Computed values

formula & case & method & remark & adsorption-induced change in the spin magnetic moment of the ferromagnetic slab [μB per molecule] \\
\hline
pristine (0001) facet of Co & ordered monolayer of the thiol C18H38S (R-SH → RS* + ½ H2, R = octadecyl), molecules packed at 3.81 per nm², 1 to a cell & optB88-vdW on rev-vdW-DF2 geometries & not checked against measurements; uncertain by about 0.2 μB & -0.6 \\